DFT results

According to rVV10, substitutional Al on the Zn site (Al_Zn) (next to 2 Br and 2 Cl) in orthorhombic ordered ZnCl1.5Br0.5 (Pmm2) (1 out of 8) has a substitutional energy of 0.81 eV.

According to r2SCAN, cubic PtSnGe (F-43m) has a density of states within about 0.2 eV of the Fermi energy of 0.353 states/eV per atom and an average Fermi velocity of 8.346 10⁵ m/s.

According to LDA, the (101) surface of AgSn (I4/m) (8.9 Å film) (remark: doubtful: it includes the strain energy of another functional's geometry) has a surface energy γ of 0.73 J m⁻².

At the SevenNet-0 (machine-learned potential) level, tetragonal In4Cu3Mn (I4/mmm) (remark: doubtful: the cell and its end members may not have kept one structure) shows an energy relative to the composition-weighted average of MnIn and CuIn in their P4/mmm forms of 1.924 meV atom⁻¹.

At the r2SCAN+D3(BJ) level, monoclinic Ga2InTeSe2 (Cm) shows a mh* (harmonic average over directions) of 0.261 m_0.

According to vdW-DF3-opt2, tetragonal AuMoV2 (P4/mmm) has a density of states within about 0.4 eV of the Fermi energy of 1.109 states/eV per atom.

At the HSE06 level, the (100) surface of Fr2SnI4 (I4/mmm) (15.3 Å film) shows a surface energy γ of 0.05 J m⁻².

According to LDA, rhombohedral SnIn2MgO6 (R3) has an enthalpy of formation of -2.14 eV/atom.